- Li2InGaTe4 (I-4, tetragonal): r2SCAN+rVV10 electron density of states mass 1.1 m_e, effective density of conduction states at 300 K 2.8e+19 per cm³, distance to the next conduction band 0.03 eV, hole mass 0.69 m_e, hole density of states mass 0.76 m_e, effective density of valence states at 300 K 1.7e+19 per cm³
- Zn2GaV3O11 (P-1, triclinic): r2SCAN meta-GGA electron density of states mass 7.9 m_e, effective density of conduction states at 300 K 5.5e+20 per cm³, distance to the next conduction band 0.00 eV, hole mass 10 m_e, hole density of states mass 12 m_e, effective density of valence states at 300 K 1.1e+21 per cm³
- C28H46Ni (P-1, triclinic): r2SCAN+rVV10 electron density of states mass 9.5 m_e, effective density of conduction states at 300 K 7.3e+20 per cm³, distance to the next conduction band of its spin 0.00 eV, distance to the conduction bottom of the other spin 1.56 eV, hole mass 14 m_e, hole density of states mass 6.4 m_e
- LaPtI (P-3m1): r2SCAN+rVV10 electron density of states mass 7.7 m_e, effective density of conduction states at 300 K 5.4e+20 per cm³, distance to the next conduction band 0.05 eV, hole mass 1.1 m_e, hole density of states mass 1.4 m_e, effective density of valence states at 300 K 4.2e+19 per cm³
- SrZrO3 (P4/mbm, tetragonal): r2SCAN meta-GGA electron density of states mass 1.1 m_e, effective density of conduction states at 300 K 3e+19 per cm³, distance to the next conduction band 0.00 eV, hole mass 1.7 m_e, hole density of states mass 3.2 m_e, effective density of valence states at 300 K 1.4e+20 per cm³
- C10H8CoN14 (C2/c, monoclinic): r2SCAN+rVV10 electron density of states mass 18 m_e, effective density of conduction states at 300 K 1.9e+21 per cm³, distance to the next conduction band of its spin 0.38 eV, hole mass 41 m_e, hole mass within layers 40 m_e, hole density of states mass 11 m_e
- CsSrFeF6 (Imma, orthorhombic): r2SCAN+U electron density of states mass 31 m_e, effective density of conduction states at 300 K 4.3e+21 per cm³, distance to the next conduction band of its spin 0.03 eV, hole mass 24 m_e, hole density of states mass 12 m_e, effective density of valence states at 300 K 1e+21 per cm³
- CdNiRhF6 (P-31c, trigonal): r2SCAN+U electron density of states mass 3.5 m_e, effective density of conduction states at 300 K 1.7e+20 per cm³, distance to the next conduction band of its spin 0.07 eV, distance to the conduction bottom of the other spin 0.60 eV, hole mass 7.9 m_e, hole density of states mass 5.0 m_e
- TiO2 (Pnma, orthorhombic): r2SCAN meta-GGA electron density of states mass 4.0 m_e, effective density of conduction states at 300 K 2e+20 per cm³, distance to the next conduction band 0.00 eV, hole mass 3.3 m_e, hole density of states mass 6.2 m_e, effective density of valence states at 300 K 3.9e+20 per cm³; vs measured: TiO2 (anatase, I41/amd): hole mass = 0.8 m_e
- chrysoberyl (BeAl2O4): r2SCAN meta-GGA electron density of states mass 0.44 m_e, effective density of conduction states at 300 K 7.2e+18 per cm³, distance to the next conduction band 1.70 eV, hole mass 1.8 m_e, hole density of states mass 2.5 m_e, effective density of valence states at 300 K 9.9e+19 per cm³
- Cu2FeOCl2 (Cmc2_1, orthorhombic): r2SCAN+U electron density of states mass 0.54 m_e, effective density of conduction states at 300 K 9.8e+18 per cm³, distance to the next conduction band of its spin 1.40 eV, hole mass 4.6 m_e, hole density of states mass 6.8 m_e, effective density of valence states at 300 K 4.4e+20 per cm³
- BaCaSiO4 (P21/m): r2SCAN meta-GGA electron density of states mass 0.60 m_e, effective density of conduction states at 300 K 1.2e+19 per cm³, distance to the next conduction band 0.73 eV, hole mass 4.5 m_e, hole density of states mass 5.3 m_e, effective density of valence states at 300 K 3e+20 per cm³
- Tl2SrMnCl6 (R-3, rhombohedral): r2SCAN+U+rVV10 electron density of states mass 0.92 m_e, effective density of conduction states at 300 K 2.2e+19 per cm³, distance to the next conduction band of its spin 0.27 eV, hole mass 31 m_e, hole density of states mass 20 m_e, effective density of valence states at 300 K 2.3e+21 per cm³
- C32H30Ag2N4O8 (P-1): r2SCAN+rVV10 electron density of states mass 2.7 m_e, effective density of conduction states at 300 K 1.1e+20 per cm³, distance to the next conduction band 0.22 eV, hole mass 7.7 m_e, hole density of states mass 7.0 m_e, effective density of valence states at 300 K 4.6e+20 per cm³
- YZnF5 (C2/c, monoclinic): r2SCAN meta-GGA electron density of states mass 0.59 m_e, effective density of conduction states at 300 K 1.1e+19 per cm³, distance to the next conduction band 1.75 eV, hole mass 1.7 m_e, hole density of states mass 5.3 m_e, effective density of valence states at 300 K 3e+20 per cm³
- NaCeON (R-3m): r2SCAN meta-GGA electron density of states mass 14 m_e, effective density of conduction states at 300 K 1.3e+21 per cm³, distance to the next conduction band 0.03 eV, hole mass 1.6 m_e, hole density of states mass 4.7 m_e, effective density of valence states at 300 K 2.5e+20 per cm³
- CsPrP4O12 (P21): r2SCAN meta-GGA electron density of states mass 0.57 m_e, effective density of conduction states at 300 K 1.1e+19 per cm³, distance to the next conduction band 0.61 eV, hole mass 20 m_e, hole density of states mass 22 m_e, effective density of valence states at 300 K 2.5e+21 per cm³
- Na2PH (Cmcm, orthorhombic): r2SCAN meta-GGA electron density of states mass 0.38 m_e, effective density of conduction states at 300 K 5.9e+18 per cm³, distance to the next conduction band 0.25 eV, hole mass 1.6 m_e, hole density of states mass 2.6 m_e, effective density of valence states at 300 K 1.1e+20 per cm³
- Tl2CaMgCl6 (C2/m): r2SCAN+rVV10 electron density of states mass 0.52 m_e, effective density of conduction states at 300 K 9.3e+18 per cm³, distance to the next conduction band 1.13 eV, hole mass 2.6 m_e, hole density of states mass 6.3 m_e, effective density of valence states at 300 K 4e+20 per cm³
- AgHg3F7 (C2/m): r2SCAN meta-GGA electron density of states mass 0.38 m_e, effective density of conduction states at 300 K 5.9e+18 per cm³, distance to the next conduction band 4.01 eV, hole mass 21 m_e, hole density of states mass 12 m_e, effective density of valence states at 300 K 1.1e+21 per cm³
- KCaTmBr6 (P-31c, trigonal): r2SCAN+rVV10 electron density of states mass 5.6 m_e, effective density of conduction states at 300 K 3.3e+20 per cm³, distance to the next conduction band 0.00 eV, hole mass 3.5 m_e, hole density of states mass 9.0 m_e, effective density of valence states at 300 K 6.8e+20 per cm³
- C6H2ClLi2N9 (P1): r2SCAN+rVV10 electron density of states mass 3.4 m_e, effective density of conduction states at 300 K 1.6e+20 per cm³, distance to the next conduction band 0.09 eV, hole mass 5.8 m_e, hole density of states mass 7.4 m_e, effective density of valence states at 300 K 5e+20 per cm³
- K2Co(H2P2O7)2·2H2O (P-1): r2SCAN+U electron density of states mass 18 m_e, effective density of conduction states at 300 K 1.9e+21 per cm³, distance to the next conduction band of its spin 0.94 eV, distance to the conduction bottom of the other spin 0.91 eV, hole density of states mass 13 m_e, effective density of valence states at 300 K 1.1e+21 per cm³
- BaGeS3 (C2/m, monoclinic): r2SCAN+rVV10 electron density of states mass 1.2 m_e, effective density of conduction states at 300 K 3.1e+19 per cm³, distance to the next conduction band 0.34 eV, hole mass 1.4 m_e, hole density of states mass 6.6 m_e, effective density of valence states at 300 K 4.2e+20 per cm³
- BaBS3 (P1, triclinic): r2SCAN+rVV10 electron density of states mass 1.3 m_e, effective density of conduction states at 300 K 3.8e+19 per cm³, distance to the next conduction band 0.86 eV, hole mass 2.1 m_e, hole density of states mass 2.6 m_e, effective density of valence states at 300 K 1e+20 per cm³
- Sr2MnGaO5 (Fmmm, orthorhombic): r2SCAN+U electron density of states mass 1.6 m_e, effective density of conduction states at 300 K 4.9e+19 per cm³, distance to the next conduction band of its spin 1.95 eV, hole mass 2.0 m_e, hole density of states mass 3.5 m_e, effective density of valence states at 300 K 1.6e+20 per cm³
- K2PdBr2Cl2 (Pmm2, orthorhombic): r2SCAN+rVV10 electron density of states mass 1.3 m_e, effective density of conduction states at 300 K 3.7e+19 per cm³, distance to the next conduction band 4.45 eV, hole mass 4.2 m_e, hole density of states mass 6.7 m_e, effective density of valence states at 300 K 4.3e+20 per cm³
- CsNaRuBr6 (C2, monoclinic): r2SCAN+rVV10 electron density of states mass 14 m_e, effective density of conduction states at 300 K 1.3e+21 per cm³, distance to the next conduction band of its spin 0.00 eV, hole mass 10 m_e, hole density of states mass 11 m_e, effective density of valence states at 300 K 8.6e+20 per cm³
- Na2Sc2RhO6 (C2/m, monoclinic): r2SCAN meta-GGA electron density of states mass 6.0 m_e, effective density of conduction states at 300 K 3.7e+20 per cm³, distance to the next conduction band of its spin 2.16 eV, hole mass 5.1 m_e, hole density of states mass 4.9 m_e, effective density of valence states at 300 K 2.7e+20 per cm³
- Ag4HgSi2S7 (Cc, monoclinic): r2SCAN meta-GGA electron density of states mass 0.27 m_e, effective density of conduction states at 300 K 3.5e+18 per cm³, distance to the next conduction band 0.48 eV, hole mass 1.3 m_e, hole density of states mass 2.4 m_e, effective density of valence states at 300 K 9.5e+19 per cm³
- CsSc3(SeO3)2F6 (P-3m1, trigonal): r2SCAN meta-GGA electron density of states mass 4.0 m_e, effective density of conduction states at 300 K 2e+20 per cm³, distance to the next conduction band 0.17 eV, hole mass 7.6 m_e, hole density of states mass 17 m_e, effective density of valence states at 300 K 1.7e+21 per cm³
- C20H15BrN2OS (P-1, triclinic): r2SCAN+rVV10 electron density of states mass 10 m_e, effective density of conduction states at 300 K 7.9e+20 per cm³, distance to the next conduction band 0.02 eV, hole mass 38 m_e, hole density of states mass 10 m_e, effective density of valence states at 300 K 8.1e+20 per cm³